With rev-vdW-DF2, we obtain for Zn/1H-TaS₂ monolayer with one upper-face S monovacancy (one Zn atom, no substrate) (where the adatom comes to rest after approaching the upper face) (remark: the same calculation in r2SCAN+rVV10 missed its lab check) a vertical displacement from the sheet midplane, upward positive of 1.91 angstrom.

Calculations on Mo(OH)Cl₄* dissociation into MoCl₄* and OH* on Mo(111) with r2SCAN+rVV10//rev-vdW-DF2 (remark: the same calculation in rev-vdW-DF2 missed its lab check; the path may rise further; only an estimate, as no saddle converged; further bonds break past the saddle; the top lies below the separated reactants or products) yield an ETS − EIS, with the adsorbed reactant as initial state of 0.00 eV.

With ωB97M-V/SMD//B3LYP-D4, we obtain for the aqueous cleavage of the Ge-O bond of Ge(OH)3-OGe(OH)3 (a cluster model of GeO2) by HF with H3O⁺ (3 further explicit waters, etchant at 1 mol/L, its parts already together, associative path) (remark: this method missed its lab check) a Gibbs free energy of the reactant complex relative to the separated reactants at 25 °C of 21.4 kJ mol⁻¹, a free energy of the Ge–F bond-forming transition state TS1 relative to the isolated reactants at 25 °C of 32.9 kJ mol⁻¹, a ΔG of the first intermediate (adduct) vs. separated reactants at 25 °C of 17.8 kJ mol⁻¹, a G_rel of intermediate 2 (adduct, 25 °C, reference: reactants at infinite separation) of 6.6 kJ mol⁻¹, a ΔG‡ for Ge-O bond cleavage via TS3 measured from the separated reactants at 25 °C of 20.8 kJ mol⁻¹ and a relative free energy of the product complex (PC) at 25 °C, with the sum of the isolated reactants set to zero of 18.4 kJ mol⁻¹.

Calculations on an O vacancy near the interface of amorphous Al₂O₃ on bixbyite In₂O₃(001) (1.1 Å into the amorphous Al2O3 from interface 2, total charge 0, reaction: the O vacancy + H2 → 2 H on its cations) with r²SCAN (remark: one path at one site in one model; an end point may not be fully relaxed; may include a change elsewhere in the stack; more than one step, with one saddle converged; only H's modes are counted; not checked against measurements) yield a ΔE_ZPE‡ (forward, H) of -0.013 eV, a zero-point energy correction to the forward activation energy, with deuterium of -0.009 eV, a ΔZPE‡_rev (H) of 0.007 eV, a zero-point energy correction to the reverse barrier for deuterium of 0.005 eV, a zero-point energy contribution to ΔE of reaction, with hydrogen of -0.020 eV and a ΔZPE of reaction for D of -0.014 eV.